First-principles data

formula  space group  theory  result
CdCu2Se4Si  Pc  r²SCAN+rVV10  density 5.46 g/cm³; energy above competing phases 11 meV/atom; cohesive energy 3.59 eV/atom
Hf3O  R-3c  DFT-r2SCAN  density 13.43 g/cm³; energy above competing phases 0 meV/atom; states at Fermi level 0.25 per eV per atom
Pb2MgTeO6  Fm-3m  DFT-r2SCAN  density 8.64 g/cm³; energy above competing phases 6 meV/atom; cohesive energy 4.28 eV/atom
Co2In3Zr3  P-62m  DFT-r2SCAN  density 8.01 g/cm³; energy above competing phases -3 meV/atom; cohesive energy 4.61 eV/atom; states at Fermi level 0.50 per eV per atom
IrRuSc2  Fm-3m  DFT-r2SCAN  density 9.71 g/cm³; energy above competing phases -11 meV/atom; cohesive energy 6.26 eV/atom; states at Fermi level 0.46 per eV per atom
GaO6Sr2Ta  I4/m  r²SCAN+U  density 7.07 g/cm³; energy above competing phases -35 meV/atom
BaBi2O6  P-31m  DFT-r2SCAN  density 6.88 g/cm³; energy above competing phases -10 meV/atom; cohesive energy 4.12 eV/atom
In5P3S3  Cm  DFT-r2SCAN  density 4.35 g/cm³; energy above competing phases 36 meV/atom; cohesive energy 3.34 eV/atom